DFT results

clean TiN(100) surface, RuO4 adsorbed on a full inhibitor layer of acetic acid (bound by AcOH → C2H3O2* + ½ H2; 5.6 per nm²), less one molecule per cell,, A = 1.78 nm² per cell by transition-state theory on r2SCAN+rVV10 (remark: not checked against measurements; its electronic state is in doubt; with estimated vibrations) => Arrhenius activation energy for molecular desorption (250 °C) 5.21 eV, log10(ν_des / s⁻¹) for desorption of the intact molecule at 250 °C 17.8, log10 of the rate constant for non-dissociative desorption in s⁻¹ at 150 °C -44.3, log10 of the rate constant for non-dissociative desorption in s⁻¹ at 250 °C -32.4, log10 of the rate constant for non-dissociative desorption in s⁻¹ at 350 °C -24.3
amorphous HfO2 with 6.7 OH/nm², HfCl4 adsorbed on a full inhibitor layer of butyltrihydroxysilane (bound by Si(nBu)(OH)3 + OH* → SiC4H11O3* + H2O; 4.2 per nm²), less one molecule per cell,, A = 1.19 nm² per cell by transition-state theory on r2SCAN+rVV10 (remark: not checked against measurements; one patch of a glass that a learned potential made; the reference layer relaxed to a lower form; with estimated vibrations) => Arrhenius activation energy for molecular desorption (250 °C) 1.61 eV, log10(ν_des / s⁻¹) for desorption of the intact molecule at 250 °C 17.3, log10 of the rate constant for non-dissociative desorption in s⁻¹ at 150 °C -1.9, log10 of the rate constant for non-dissociative desorption in s⁻¹ at 250 °C 1.8, log10 of the rate constant for non-dissociative desorption in s⁻¹ at 350 °C 4.3
amorphous SiO2 with 4.1 OH per nm², HfCl4 adsorbed on a full inhibitor layer of phenol (bound by phenol + OH* → C6H5O* + H2O; 4.1 per nm²), 1.45 nm² cell by transition-state theory on ωB97M-V//r2SCAN+rVV10 (remark: not checked against measurements; one patch of a glass that a learned potential made; the slab has a lower form; with estimated vibrations) => Arrhenius activation energy for molecular desorption (250 °C) 0.53 eV, log10 of the rate constant for non-dissociative desorption in s⁻¹ at 150 °C 10.2, log10 of the rate constant for non-dissociative desorption in s⁻¹ at 250 °C 11.4, log10 of the rate constant for non-dissociative desorption in s⁻¹ at 350 °C 12.2
OH-covered wurtzite CoO(0001) (5.7 bridging OH/nm²) as a model for the native oxide on Co, (1-ethyl-1,4-cyclohexadiene)(ethylbenzene)ruthenium adsorbed, A = 1.40 nm² per cell by transition-state theory on r2SCAN+rVV10 (remark: not checked against measurements; crowded by its periodic images) => Arrhenius activation energy for molecular desorption (250 °C) 0.96 eV, log10(ν_des / s⁻¹) for desorption of the intact molecule at 250 °C 18.4, log10 of the rate constant for non-dissociative desorption in s⁻¹ at 150 °C 6.9, log10 of the rate constant for non-dissociative desorption in s⁻¹ at 250 °C 9.2, log10 of the rate constant for non-dissociative desorption in s⁻¹ at 350 °C 10.6, log10 of the rate constant for non-dissociative desorption in s⁻¹ at 450 °C 11.7
non-crystalline RuO2 skin on Ru(0001) carrying 3.8 OH groups per nm² (native oxide of ruthenium, modelled), bis(ethylcyclopentadienyl)ruthenium adsorbed on a full inhibitor layer of bis(dimethylamino)dimethylsilane (bound by SiMe2(NMe2)2 + H* → SiC4H12N* + C2H7N; 1.9 per nm²), less one molecule per cell,, A = 1.57 nm² per cell by transition-state theory on rev-vdW-DF2//r2SCAN+rVV10 (remark: not checked against measurements; its electronic state is in doubt; one patch of a glass that a learned potential made; with estimated vibrations) => Arrhenius activation energy for molecular desorption (250 °C) 0.72 eV, log10 of the rate constant for non-dissociative desorption in s⁻¹ at 150 °C 9.6, log10 of the rate constant for non-dissociative desorption in s⁻¹ at 250 °C 11.3, log10 of the rate constant for non-dissociative desorption in s⁻¹ at 350 °C 12.4
bare Cu(111), bis(ethylcyclopentadienyl)ruthenium adsorbed on a full inhibitor layer of 1,2,4-triazole (bound by triazole → C2H2N3* + ½ H2; 5.4 per nm²), less one molecule per cell,, 1.48 nm² cell by transition-state theory on optB88-vdW//r2SCAN+rVV10 (remark: not checked against measurements; with estimated vibrations) => Arrhenius activation energy for molecular desorption (250 °C) 0.83 eV, log10 of the rate constant for non-dissociative desorption in s⁻¹ at 150 °C 8.3, log10 of the rate constant for non-dissociative desorption in s⁻¹ at 250 °C 10.2, log10 of the rate constant for non-dissociative desorption in s⁻¹ at 350 °C 11.5
bare W(110) slab, tetrakis(dimethylamido)hafnium adsorbed on a full inhibitor layer of 1-hexene (bound by BuCHCH2 → C6H11* + ½ H2; 3.4 per nm²), A = 1.48 nm² per cell by transition-state theory on rev-vdW-DF2//r2SCAN+rVV10 (remark: not checked against measurements; with estimated vibrations) => Arrhenius activation energy for molecular desorption (250 °C) 0.66 eV, log10 of the rate constant for non-dissociative desorption in s⁻¹ at 150 °C 11.2, log10 of the rate constant for non-dissociative desorption in s⁻¹ at 250 °C 12.7
Ru(0001) with a (2×2) overlayer of 0.25 ML O in hcp hollow sites, HfCl4 adsorbed on a full inhibitor layer of (dimethylamino)trimethylsilane (bound by SiMe3(NMe2) → SiC3H9* + C2H6N*; 1.1 per nm²), A = 1.76 nm² per cell by transition-state theory on r2SCAN+rVV10 (remark: not checked against measurements; the inhibitors move aside, over an unknown barrier; with estimated vibrations) => Arrhenius activation energy for molecular desorption (250 °C) 2.22 eV, log10(ν_des / s⁻¹) for desorption of the intact molecule at 250 °C 17.3, log10 of the rate constant for non-dissociative desorption in s⁻¹ at 150 °C -9.2, log10 of the rate constant for non-dissociative desorption in s⁻¹ at 250 °C -4.1, log10 of the rate constant for non-dissociative desorption in s⁻¹ at 350 °C -0.7
bare Mo(110) slab, H2 adsorbed on a full inhibitor layer of 2,2,6,6-tetramethyl-3,5-heptanedione (enol) (bound by Hthd → C11H19O2* + ½ H2; 1.3 per nm²), A = 1.54 nm² per cell by transition-state theory on rev-vdW-DF2//r2SCAN+rVV10 (remark: r2SCAN+rVV10 missed its lab check on layers' densities and losses; a bond of the adsorbed molecule is much longer than in the gas) => Arrhenius activation energy for molecular desorption (250 °C) 0.33 eV, log10 of the rate constant for non-dissociative desorption in s⁻¹ at 150 °C 10.6, log10 of the rate constant for non-dissociative desorption in s⁻¹ at 250 °C 11.4, log10 of the rate constant for non-dissociative desorption in s⁻¹ at 350 °C 11.9, log10 of the rate constant for non-dissociative desorption in s⁻¹ at 450 °C 12.2
La2O3(0001) (hexagonal, hydroxylated, 10.0 OH/nm²), MoF6 adsorbed, A = 1.20 nm² per cell by transition-state theory on ωB97M-V//r2SCAN+rVV10 (remark: not checked against measurements; includes a surface proton's move; the slab has a lower form; the surface has many forms, and lower ones may exist) => Arrhenius activation energy for molecular desorption (250 °C) 3.43 eV, log10 of the rate constant for non-dissociative desorption in s⁻¹ at 150 °C -22.0, log10 of the rate constant for non-dissociative desorption in s⁻¹ at 250 °C -14.2, log10 of the rate constant for non-dissociative desorption in s⁻¹ at 350 °C -8.9, log10 of the rate constant for non-dissociative desorption in s⁻¹ at 450 °C -5.1
amorphous Al2O3 with 7.2 OH/nm², bis(2,4-dimethylpentadienyl)ruthenium adsorbed, A = 2.22 nm² per cell by transition-state theory on HSE06-D3(BJ)//r2SCAN+rVV10 (remark: not checked against measurements; one patch of a glass that a learned potential made; the slab has a lower form) => Arrhenius activation energy for molecular desorption (250 °C) 1.17 eV, log10 of the rate constant for non-dissociative desorption in s⁻¹ at 150 °C 3.9, log10 of the rate constant for non-dissociative desorption in s⁻¹ at 250 °C 6.6, log10 of the rate constant for non-dissociative desorption in s⁻¹ at 350 °C 8.4, log10 of the rate constant for non-dissociative desorption in s⁻¹ at 450 °C 9.6
amorphous Ta2O5 (4.7 OH per nm²) after chemisorption of MoO2(acac)2 as O-MoO2(acac)* at O-H* sites with release of acetylacetone (Hacac), H2 adsorbed, A = 1.27 nm² per cell by transition-state theory on r2SCAN+rVV10 (remark: not checked against measurements; one patch of a glass that a learned potential made; the precursor's own reaction is doubtful; the reference surface relaxed to a lower form; the slab has a lower form) => Arrhenius activation energy for molecular desorption (250 °C) 0.02 eV, log10(ν_des / s⁻¹) for desorption of the intact molecule at 250 °C 13.3, log10 of the rate constant for non-dissociative desorption in s⁻¹ at 250 °C 13.0, log10 of the rate constant for non-dissociative desorption in s⁻¹ at 350 °C 13.0, log10 of the rate constant for non-dissociative desorption in s⁻¹ at 450 °C 13.1
amorphous Si3N4 with 4.3 NH2 and 4.3 NH per 100 Å² of surface, bis(1-dimethylamino-2-propoxo)nickel adsorbed, A = 2.33 nm² per cell by transition-state theory on optB88-vdW//r2SCAN+rVV10 (remark: not checked against measurements; a lower, reacted state exists; one patch of a glass that a learned potential made; the slab has a lower form) => Arrhenius activation energy for molecular desorption (250 °C) 1.28 eV, log10 of the rate constant for non-dissociative desorption in s⁻¹ at 150 °C 3.5, log10 of the rate constant for non-dissociative desorption in s⁻¹ at 250 °C 6.4, log10 of the rate constant for non-dissociative desorption in s⁻¹ at 350 °C 8.4, log10 of the rate constant for non-dissociative desorption in s⁻¹ at 450 °C 9.8
θ-TaN(0001), with a full layer of NH in the places of the next N, aniline adsorbed, A = 0.89 nm² per cell by transition-state theory on optB88-vdW//r2SCAN+rVV10 (remark: not checked against measurements; a structure isn't fully relaxed; its electronic state is in doubt) => Arrhenius activation energy for molecular desorption (250 °C) 0.56 eV, log10 of the rate constant for non-dissociative desorption in s⁻¹ at 150 °C 9.7, log10 of the rate constant for non-dissociative desorption in s⁻¹ at 250 °C 11.0, log10 of the rate constant for non-dissociative desorption in s⁻¹ at 350 °C 11.9, log10 of the rate constant for non-dissociative desorption in s⁻¹ at 450 °C 12.5
hydroxylated rutile SnO2 (110) slab with 4.7 terminal OH/nm² and 4.7 bridging OH/nm², tricarbonyl(trimethylenemethane)ruthenium adsorbed on a full inhibitor layer of (dimethylamino)trimethylsilane (bound by SiMe3(NMe2) + H* → SiC3H9* + C2H7N; 2.3 per nm²), less one molecule per cell,, A = 1.29 nm² per cell by transition-state theory on r2SCAN+rVV10 (remark: not checked against measurements; sensitive to the slab's thickness; with estimated vibrations) => Arrhenius activation energy for molecular desorption (250 °C) 0.60 eV, log10(ν_des / s⁻¹) for desorption of the intact molecule at 250 °C 17.6, log10 of the rate constant for non-dissociative desorption in s⁻¹ at 150 °C 10.4, log10 of the rate constant for non-dissociative desorption in s⁻¹ at 250 °C 11.8, log10 of the rate constant for non-dissociative desorption in s⁻¹ at 350 °C 12.7